Within DFT-r2SCAN, CaWN₃ (C2/m, #12) is found to have a volume of 14.5 Å³/atom.
I41/amd ZrSiO4(110) on P42/mnm MgF2(100), fit 2 was studied in r2SCAN+rVV10, where its work of separation equals 1.96 J/m², its shortest distance across equals 2.01 Å and its interface dipole equals 0.330 eV.
LiI(100) (Fm-3m) on PbS(100) (Fm-3m) was studied in r2SCAN+rVV10, where its work of separation equals 0.484 J/m², its shortest distance across equals 2.58 Å and its interface dipole equals 0.865 eV.
Within r2SCAN+rVV10, Co₂FeSi(110) (Fm-3m) on CoAl(110) (Pm-3m) is found to have a work of separation of 5.43 J/m², a shortest distance across of 2.35 Å and a contact potential of -0.0814 eV.
BeTe(110) (F-43m) contacted by Hf₅Al₃N(10-10) (P6₃/mcm) was studied in r2SCAN+rVV10 with HSE06 band edges (remark: this method failed a lab check: a barrier's change between two metals on one substrate), where its electron barrier equals 1.49 eV and its hole barrier equals 0.896 eV.
monolayer PdSe₂ contacted by TaN(110) was studied in r2SCAN+rVV10 with HSE06 band edges (remark: the sheet didn't stay whole; this method failed a lab check: a barrier's change between two contacts, against spectra), where its electron barrier equals 1.41 eV and its hole barrier equals 0.834 eV.
Within HSE06+SOC, the In₀.₄₃₇₅Al₀.₁₂₅Ga₀.₄₃₇₅P–Ga₀.₅In₀.₅P heterointerface (substrate: GaAs(001)) is found to have an electron barrier from the first layer into the second of -0.141 eV, a hole barrier from the first layer into the second of -0.0478 eV, a calculated first layer's gap of 2.13 eV and a calculated second layer's gap of 1.94 eV.
Within r2SCAN+rVV10, Pm-3m LaAlO3(110) on Ia-3 Dy2O3(110) is found to have a work of separation of 1.67 J/m², a shortest distance across of 2.20 Å and an interface dipole of 1.14 eV.
Fm-3m TbTe(100) on I-42d AgGaSe2(101) was studied in r2SCAN+rVV10 with HSE06 band edges (remark: this method failed a lab check: a barrier's change between two metals on one substrate; 4f levels left out), where its electron barrier equals -0.0697 eV and its hole barrier equals 1.46 eV.
Within a dielectric-dependent hybrid+SOC, the β-AlGa₀.₅In₀.₅O₃–β-In₀.₅Al₀.₅GaO₃ heterointerface (substrate: β-Ga₂O₃(001)) is found to have an electron barrier from the first layer into the second of -0.172 eV, a calculated first layer's gap of 5.14 eV and a calculated second layer's gap of 4.81 eV.
R-3m Sb(0001) on P-3m1 HfS2(0001) was studied in r2SCAN+rVV10 (remark: this method failed a lab check: work of separation), where its work of separation equals 0.295 J/m².
Within r2SCAN+rVV10, TaB₂(10-12) (P6/mmm) on ZnIn₂Te₄(100) (I-4) (remark: this method failed a lab check: work of separation) is found to have a work of separation of 1.80 J/m².
Within DFT-r2SCAN, MnAl₂Si (P4₂/mnm, #136) is found to have a density of 3.76 g/cm³, an energy above competing phases of 86 meV/atom and a cohesive energy of 3.93 eV/atom.
Within r2SCAN+rVV10, Zr₅Si₃(0001) (P6₃/mcm) on Au(111) (Fm-3m) is found to have a work of separation of 3.41 J/m², a shortest distance across of 2.51 Å and a contact potential of -2.51 eV.
Within r2SCAN+rVV10 with HSE06 band edges, AlAs(110) (F-43m) contacted by NbC(100) (Fm-3m) (remark: this method failed a lab check: a barrier's change between two metals on one substrate) is found to have an electron barrier of 1.07 eV and a hole barrier of 0.911 eV.
Co₂FeGa(100) (Fm-3m) on WN(10-10) (P-6m2) was studied in r2SCAN+rVV10, where its work of separation equals 3.84 J/m², its shortest distance across equals 2.04 Å and its contact potential equals -0.846 eV.
Within r2SCAN+rVV10, Ag₂GeS₃(100) (Cmc2₁) on Nb₂O₅(001) (C2/c) is found to have a work of separation of 0.226 J/m², a shortest distance across of 2.51 Å and an interface dipole of 0.0138 eV.
Within r2SCAN+rVV10, Sm(0001) (P6₃/mmc) on Cu₆Sn₅(110) (C2/c) is found to have a work of separation of 2.66 J/m², a shortest distance across of 2.75 Å and a contact potential of -1.08 eV.
Zr(0001) (P6₃/mmc) on Si₃N₄(10-10) (P31c) was studied in r2SCAN+rVV10 (remark: this method failed a lab check: work of separation), where its work of separation equals 3.96 J/m².
Within r2SCAN+rVV10 with HSE06 band edges, PdP₂O₆(210) (Pmna) contacted by TmTl(100) (Pm-3m) (remark: this method failed a lab check: a barrier's change between two metals on one substrate; 4f levels left out) is found to have an electron barrier of 0.522 eV and a hole barrier of 3.43 eV.
ZnP₂(001) (P4₃2₁2) on NdB₃O₆(10-1) (C2/c) was studied in r2SCAN+rVV10, where its work of separation equals 0.420 J/m², its shortest distance across equals 2.15 Å and its interface dipole equals 0.741 eV.
monoclinic CoGe (C2/m, #12) was studied in DFT-r2SCAN, where its density equals 8.43 g/cm³, its energy above competing phases equals 58 meV/atom, its cohesive energy equals 4.35 eV/atom and its states at Fermi level equals 0.48 per eV per atom. As measured, it has a density of 8.24 g/cm³ (Ni3Sn4 type, pycnometric).
Within r2SCAN+rVV10, Pt3Sn(111) on TiO2(001) (anatase structure) (remark: this method failed a lab check: a work of adhesion's change between two substrates) is found to have a work of separation of 0.880 J/m², a work of adhesion (at most twice the metal's surface energy) of 0.877 J/m² and a contact angle of 119 degrees.
GaAs(110) (F-43m) on CaSnF₆(01-12) (R-3) was studied in r2SCAN+rVV10, where its work of separation equals 0.492 J/m², its shortest distance across equals 2.10 Å and its interface dipole equals 0.604 eV.